Sr4Ni4SbAs3N2 (P1, No. 1) was studied in PBEsol, where its volume equals 19 Å³/atom.
Within EAM (force field), Mg2ZrTi (P4mm) (remark: doubtful: it relaxed to a cell whose proportions differ from the given one's by over 8%) is found to have a lowest optical phonon at the zone centre (negative if imaginary) of 118.4 cm⁻¹.
Within PBEsol, ordered InP0.125As0.375Sb0.5 (Pmm2, No. 25) is found to have a shear modulus (Hill average) of 22.82 GPa, a Young's modulus (Hill average) of 59.36 GPa, a Poisson's ratio (Hill average) of 0.300 and a Vickers hardness (empirical estimate) of 3.446 GPa.
Within HSE06, the Ta3Mo2Fe (1 0 1) surface (P4/mmm, No. 123) (film thickness 9.0 Å) is found to have a density of states within about 0.2 eV of the Fermi level of 0.520 states/eV per atom, a spin polarisation near the Fermi level of -6.78 % and a largest spin moment on one atom of 2.783 μB.
the CaZn2Al2 (1 1 0) surface (P4/nmm, No. 129) (film thickness 6.2 Å) was studied in LDA (remark: doubtful), where its density of states within about 0.2 eV of the Fermi level equals 0.541 states/eV per atom.
Within r2SCAN, the NaGeBiTe3 (11-20) surface (P3m1, No. 156) (film thickness 6.5 Å) is found to have an ionization energy of 4.8 eV.
Within mBEEF, the Al2BP2As (1 0 0) surface (I-4m2, No. 119) (film thickness 3.6 Å) is found to have an electron affinity of 3.5 eV.
Within r2SCAN, the RbHgSbSe3 (0 0 1) surface (P21/c, No. 14) (film thickness 12.6 Å) is found to have a surface energy of 0.2 J/m2.